First-principles data

We ran r²SCAN ΔSCF on r²SCAN+rVV10 geometries on a C atom (bonded to 2 H and 2 C; one of 2 alike) of intact adsorbed Mg(EtCp)2 on SiO$_2$(101) (α-cristobalite, single SiOH: 4.9 nm⁻²) (surface coverage 0.61 nm⁻²) (remark: its lab check passed, but had no case like this) and found that its C 1s BE (vs. E$_{vac}$ of the adsorbate-free surface, one-point calibration to experiment) is 289.64 eV.